Computed values

ScSbSe [No. 129] | r2SCAN | DOS within ~0.2 eV of EF: 0.423 states/eV per atom
Hf3Si (110) [No. 82], d_slab = 7.6 Å | PBEsol | DOS within ~0.2 eV of EF: 1.042 states/eV per atom
Ba2CuZn (11-20) [No. 160], d_slab = 6.7 Å | HSE06 (remark: doubtful) | DOS within ~0.2 eV of EF: 0.830 states/eV per atom
Nb2Sn3 (010) [No. 64], d_slab = 10.1 Å | PBEsol | DOS within ~0.2 eV of EF: 0.564 states/eV per atom
Zr2PbC [P63/mmc] | PBEsol | DOS within ~0.2 eV of EF: 0.425 states/eV per atom
Mo4Rh5Zn (110) [No. 123], d_slab = 3.9 Å | r2SCAN | DOS within ~0.2 eV of EF: 0.954 states/eV per atom
La3Ni4Si2 (010) [No. 12], d_slab = 8.0 Å | r2SCAN | DOS within ~0.2 eV of EF: 0.842 states/eV per atom
RhCu (100) [No. 141], d_slab = 11.1 Å | LDA | DOS within ~0.2 eV of EF: 1.326 states/eV per atom
AgCu2Zn3 (110) [No. 123], d_slab = 6.0 Å | WC (remark: doubtful) | DOS within ~0.2 eV of EF: 0.323 states/eV per atom
L10 CoNi (110), d_slab = 10.3 Å | PBEsol | DOS within ~0.2 eV of EF: 1.293 states/eV per atom | DOS spin polarization near EF: -72.87 % | maximum atom-resolved spin moment: 1.899 Bohr magnetons
MgLa4Cu [No. 123] | r2SCAN | DOS within ~0.2 eV of EF: 1.343 states/eV per atom
MoRu2Al, (110) film, about 8 Å thick, with Cu for the outermost Ru | r2SCAN | DOS within ~0.2 eV of EF: 0.614 states/eV per atom
Ta3WMo (100) [No. 12], d_slab = 13.1 Å | r²SCAN+SOC | DOS within ~0.2 eV of EF: 0.930 states/eV per atom
Pt3Ag7 (110) [No. 25], d_slab = 6.9 Å | vdW-DF-cx | DOS within ~0.2 eV of EF: 0.620 states/eV per atom
Hf2WGa2 (100) [No. 127], d_slab = 3.4 Å | LDA | DOS within ~0.2 eV of EF: 1.093 states/eV per atom
tetragonal Cr2B (100), d_slab = 10.2 Å | PBEsol | DOS within ~0.2 eV of EF: 0.894 states/eV per atom | DOS spin polarization near EF: 9.38 % | maximum atom-resolved spin moment: 1.320 Bohr magnetons
B2 ScZn (110), d_slab = 11.7 Å | LDA | DOS within ~0.2 eV of EF: 1.089 states/eV per atom
SrPtAs (100) [No. 109], d_slab = 12.8 Å | TM (remark: doubtful) | DOS within ~0.2 eV of EF: 0.436 states/eV per atom
BaPdInSn2 (100) [No. 107], d_slab = 4.8 Å | HISS (remark: doubtful) | DOS within ~0.2 eV of EF: 0.324 states/eV per atom
TiIrZn2 [No. 216] | r2SCAN | DOS within ~0.2 eV of EF: 0.720 states/eV per atom | ⟨vF⟩: 3.410 10⁵ m/s
Zr3Pd2In [No. 123] | PBEsol | DOS within ~0.2 eV of EF: 0.881 states/eV per atom
Ca3Mg2Ag (110) [No. 123], d_slab = 5.2 Å | r²SCAN+D3(BJ) | DOS within ~0.2 eV of EF: 0.719 states/eV per atom
Ni3Sn2Sb (110) [No. 63], d_slab = 11.8 Å | HSEsol | DOS within ~0.2 eV of EF: 0.399 states/eV per atom
InSn3 [P63/mmc], (0001) surface, 8.2 Å film | PBEsol (remark: doubtful) | DOS within ~0.2 eV of EF: 0.712 states/eV per atom
Ti2WRh, (110) film, about 9 Å thick, with Hf for the outermost Ti | HSE06 | DOS within ~0.2 eV of EF: 0.689 states/eV per atom
Mn3Sn2, (10-11) film, ~9 Å thick, outermost Sn replaced by Pb | PBEsol (remark: doubtful) | DOS within ~0.2 eV of EF: 0.913 states/eV per atom | DOS spin polarization near EF: 24.39 % | maximum atom-resolved spin moment: 1.935 Bohr magnetons
Fe3Pt4Ni2 [C2/m], (100) surface, 15.7 Å film | AM05 | DOS within ~0.2 eV of EF: 1.020 states/eV per atom | DOS spin polarization near EF: -51.19 % | maximum atom-resolved spin moment: 3.167 Bohr magnetons
EuHgPb (10-10) [No. 186], d_slab = 4.3 Å | r2SCAN (remark: doubtful: the average over energy may be far from the value at the Fermi level itself, and can even change the other way) | DOS within ~0.2 eV of EF: 0.754 states/eV per atom | DOS spin polarization near EF: 43.15 %
Ag5Al, (11-20) film, slab thickness ca. 9 Å, Miller indices {110} in the underlying cubic lattice, Au substitution at the outermost Ag positions | HSE06 (remark: doubtful) | DOS within ~0.2 eV of EF: 0.314 states/eV per atom
Sr5Ca2 [C2/m], (001) surface, 9.1 Å film | PBEsol | DOS within ~0.2 eV of EF: 1.312 states/eV per atom
Ni2CuAl2 [No. 156] | TM | DOS within ~0.2 eV of EF: 0.518 states/eV per atom
RuCuAl4, (100) film, about 12 Å thick | HSE06 (remark: doubtful) | DOS within ~0.2 eV of EF: 0.310 states/eV per atom